Calculated properties

compound, space group, method, remark, ΔE_f [eV/atom]
Hg2Os2O7 pyrochlore, -, GGA-PBE, -, -0.74
CoMg2, P6222, DFT-LDA, doubtful: it includes the strain energy of another functional's geometry, 0.07